Calculated properties

Within RPBE, sodium perrhenate in I41/a (using the AgReO4 cell parameters) is found to have a conduction-band effective mass of 3.60 m0.

wurtzite aluminum nitride in P63mc ([11-20] axis strained uniaxially by +1.6%) was studied in PET-OMAD-S (machine-learned potential), where its energy difference ΔE with respect to the unstrained lattice equals 2.527 meV atom⁻¹ and its uniaxial stress (+ tensile, − compressive) equals 4.729 GPa.

Within PBE, TiTa8AlC6 in P-6m2 ([11-20] axis strained uniaxially by -3%) (remark: doubtful: the cells may differ in a second way, such as a distortion that only some of them made, so their differences needn't come from the stated change) is found to have a density of states N(E) averaged over approximately EF ± 0.4 eV of 0.425 states/eV per atom, a spin polarization ratio near the Fermi energy of 4.42 %, a highest spin magnetic moment among all atomic sites of 0.356 μB and an energy difference ΔE with respect to the unstrained lattice of 13.09 meV atom⁻¹.

Within rSCAN, Zr6BiSb in P-6m2 (remark: doubtful: it includes the strain energy of another functional's geometry) is found to have an E_f of -0.33 eV/atom.

Experimentally, VB (Cmcm) has a density of 5.6 g/cm³. Within LDA, VB in Fm-3m is found to have a length of lattice vector a of 4.211 Å, a density of 5.494 g/cm³, an average nearest-neighbor distance of 2.105 Å, a minimum first-shell distance around B of 2.105 Å and a first-shell B bond distance (max.) of 2.105 Å.

A sheet of GaS (on the lattice of GaSe) was studied in HSE03, where its E_vac − E_VBM equals 6.44 eV.

In the lab, unstrained HfO2 (phase not stated) shows a smallest direct gap of 5.9 eV. Within SCAN, HfO2 in P42/nmc (+1.5% biaxial strain in the (001) plane) is found to have a calculated lowest direct bandgap of 4.947 eV.

Within MACE-MPA-0 (machine-learned potential), SrMgSe2 in P4/mmm is found to have an E_f of -1.51 eV/atom.